DFT results

r2SCAN+rVV10 gives ZrCl4 adsorbed on chlorinated α-Al2O3(0001), with 5.1 terminal Cl and 5.1 bridging OH per nm² (coverage 0.73 per nm², intact) (remark: not checked against measurements) an electronic adsorption energy ΔE_ads, exothermic negative of -0.40 eV.
HISS gives interstitial H near the interface of amorphous La2O3 on amorphous SiO2 (4.0 Å into the amorphous La2O3 from interface 1, bonded to 1 O at charge +2, bonded to 2 La at charge -1) (remark: one site in one model; the H stays a proton, with its electrons on the stack's own atoms; not converged with the cell's size; a charge may be bound only by the small cell; its depth differs with its charge; the same calculation in HSE06 missed its lab check) a disproportionation energy U_eff for 2 D^q → D^(q+1) + D^(q−1), q = +1 of 3.54 eV.